Calculated properties

At the PBEsol level, monoclinic B3PAsSb (space group Cm) shows a polycrystalline P-wave velocity of 7.605 km/s, a speed of sound (shear waves, polycrystal) of 4.836 km/s and a Θ_D (elastic) of 654.3 K.
At the PBEsol level, Sr6Bi3I2Br (space group C2/m) shows a polycrystalline P-wave velocity of 2.747 km/s, a speed of sound (shear waves, polycrystal) of 1.568 km/s and a Θ_D (elastic) of 153.7 K.
According to PBEsol, Mg2SiGeO6 (space group R3) has a polycrystalline P-wave velocity of 8.783 km/s, a speed of sound (shear waves, polycrystal) of 5.048 km/s and a Θ_D (elastic) of 793.8 K.
According to PBEsol, BeZnCd4S6 (space group Cm) has a polycrystalline P-wave velocity of 4.688 km/s, a speed of sound (shear waves, polycrystal) of 2.295 km/s and a Θ_D (elastic) of 275.7 K.